At the DFT-r2SCAN level, SrCa₂Au₂ [Cmc2₁, No. 36] shows an electric field gradient V_zz at Sr of 4.70 ×10²¹ V/m², a η of the EFG at Sr of 0.62, a Sr quadrupolar coupling constant C_Q (absolute value) of 34.7 MHz and a highest ν_NQR(Sr) of 5.59 MHz.

At the DFT-r2SCAN level, YbRu [Pm-3m] shows a mean atomic volume of 18.5 Å³ per atom.